Computed values

Crystal & System & Method & Remark & Result \\
\hline
bare Si0.5Ge0.5(100), with buckled dimers (p(2×2)) & As atom (in AsH2; bonded to 2 H, and to Si of the surface) of reacted AsH3 (split into AsH2 (on Si) and H (on Si)), coverage 0.82 per nm² & PBEsol ΔSCF on r2SCAN+rVV10 geometries & not checked against measurements; one random arrangement of the alloy; other products may be lower & As 3d5/2 core-level shift with respect to As bound to 3 H atoms in gaseous AsH$_{3}$ -2.70 eV \\
bare GaAs(110) surface & surface As atom (bonded to 3 Ga, and to Si of the adsorbate; 0.3 Å below the adsorbate-free surface's top heavy atom) beside the adsorbed product of the step Si2Cl6 → SiCl3* + SiCl3* (SiCl3 = trichlorosilyl), adsorbate coverage of 0.74 per nm² & PBEsol ΔSCF on r2SCAN+rVV10 geometries & its lab check passed, but had no case like this; the product may have lower forms & arsenic 3d5/2 core-electron binding energy shift (ΔCEBE) from the same level in the substrate 0.67 eV \\